rev-vdW-DF2 gives orthorhombic Nb-W-Mo compound NbW<sub>3</sub>Mo (010) (space group Fmm2, #42) (film 6.7 angstroms in thickness) an electron work function of 5.08 eV.

r2SCAN gives orthorhombic Pt-Cu-Zn compound Pt<sub>5</sub>Cu<sub>6</sub>Zn (001) (space group Immm, #71) (film 11.4 angstroms in thickness) an electron work function of 5.15 eV.

r2SCAN gives the (10-10) surface of Co2NiGa3 (space group P-3m1) (10.5 Å film) (remark: doubtful) an electron work function of 4.62 eV.

HSE06 gives hexagonal scandium rhodium arsenide ScRhAs (10-10) (space group P-62m, #189) (film 17.0 angstroms in thickness) an electron work function of 3.54 eV.

r2SCAN gives tetragonal Ca-Y-Rh compound CaY<sub>4</sub>Rh<sub>5</sub> (110) (space group P4/mmm, #123) (film 4.8 angstroms in thickness) an electron work function of 3.30 eV.

LDA gives a (11-20)-cut slab of Pt-Ni compound Pt<sub>7</sub>Ni<sub>2</sub> (roughly 7 Å in thickness, corresponding to a {211} face of the cubic parent) an electron work function of 5.81 eV.

v2-sregTM gives the (100) surface of SrRh2Al2 (space group P4/nmm) (8.6 Å film) an electron work function of 3.72 eV.

r2SCAN predicts that tetragonal calcium manganese iron germanide CaMnFeGe<sub>2</sub> (100) (space group I-4m2, #119) (film 7.7 angstroms in thickness) has an electron work function of 3.87 eV.

r²SCAN+SOC predicts that the (001) surface of CsF2 (space group I4/mmm) (7.1 Å film) has an electron work function of 7.28 eV.

r²SCAN+rVV10+SOC gives tetragonal Ta-Mo compound Ta<sub>8</sub>Mo (101) (space group I4/mmm, #139) (film 12.3 angstroms in thickness) an electron work function of 3.94 eV.

optPBE-vdW gives tetragonal Mg-La-Cu compound MgLa<sub>2</sub>Cu<sub>2</sub> (101) (space group P4/mbm, #127) (film 7.0 angstroms in thickness) an electron work function of 3.10 eV.

r2SCAN gives monoclinic Ca-Mg-Au-Ga compound Ca<sub>2</sub>Mg<sub>3</sub>Au<sub>2</sub>Ga (010) (space group Cm, #8) (film 10.9 angstroms in thickness) an electron work function of 3.31 eV.

HSE06 predicts that tetragonal Nb-Ir-Rh compound Nb<sub>5</sub>Ir<sub>4</sub>Rh (101) (space group P4/mmm, #123) (film 5.6 angstroms in thickness) has an electron work function of 4.02 eV.

PBEsol gives trigonal Nb-W-Mo compound Nb<sub>4</sub>W<sub>3</sub>Mo<sub>2</sub> (10-10) (space group P-3m1, #164) (film 11.7 angstroms in thickness) an electron work function of 4.03 eV.

r2SCAN predicts that tetragonal La-Y-Ni compound La<sub>2</sub>YNi (110) (space group P4mm, #99) (film 7.4 angstroms in thickness) has an electron work function of 2.73 eV.

HSE06 predicts that the (110) surface of MnCoPt2Ni2 (space group P2/m) (13.7 Å film) has an electron work function of 4.39 eV.

HSE06 gives rhombohedral Ti-Rh-Au compound Ti<sub>3</sub>Rh<sub>4</sub>Au (10-10) (space group R-3m, #166) (film 6.3 angstroms in thickness) an electron work function of 4.01 eV.

PBEsol gives tetragonal Ir-Pt-Ni-Al compound IrPtNi<sub>2</sub>Al<sub>4</sub> (100) (space group I4mm, #107) (film 10.1 angstroms in thickness) an electron work function of 4.91 eV.

vdW-DF gives monoclinic Y-Ni-Zn compound YNiZn<sub>3</sub> (100) (space group P2<sub>1</sub>/m, #11) (film 12.1 angstroms in thickness) an electron work function of 2.55 eV.

r2SCAN predicts that the (110) surface of WO2 (space group Fm-3m) (8.6 Å film) has an electron work function of 4.07 eV. Measurements on WO2 (P21/c) find a work function of 4.95 eV.

HSE06 gives tetragonal NbW<sub>2</sub>Ge<sub>2</sub>Si<sub>4</sub> (110) (space group I4mm, #107) (film 6.9 angstroms in thickness) an electron work function of 4.33 eV.

r2SCAN predicts that the (001) surface of ScNb2O6 (space group P21/c) (5.7 Å film) has an electron work function of 4.85 eV.

PBEsol predicts that tetragonal lanthanum zinc silicide LaZn<sub>3</sub>Si (100) (space group I4mm, #107) (film 6.2 angstroms in thickness) has an electron work function of 3.64 eV.

PBEsol gives a (110)-cut slab of Zr-Ta-Ru compound ZrTaRu (t ≈ 11 Å, outermost Ru atoms replaced with Rh) an electron work function of 4.08 eV.